Computed values

orthorhombic chromium monoboride(001) surface [Cmcm, no. 63] (5.8 Å film) was studied in rev-vdW-DF2, where its work function equals 5.03 eV. Experiment gives CrB (Cmcm) a work function of 3.03 eV (298 K).